{"formula": "orthorhombic ordered CsSn0.5Ge0.5I2Br", "sg": "Pmmm, no. 47", "case": "m/n superlattice, m = 1, n = 1", "xc": "PET-OMat-S (machine-learned potential)", "energy of formation [eV per atom]": -1.07}
{"formula": "InSe (indium monoselenide)", "case": "nanosheet, bilayer, parallel stacking, Se over Se", "xc": "DFT-r2SCAN", "ionization potential [eV]": 6.03}
{"formula": "monoclinic ordered CoNiSi1.5Ge0.5", "sg": "Pm, no. 6", "xc": "DFT-PBE", "mean distance from Ni to its 10 nearest neighbours [Å]": 2.515}
{"formula": "KNaH2O2", "sg": "Pm", "xc": "MACE-MPA-0 (machine-learned potential)", "energy of formation [eV per atom]": -1.42}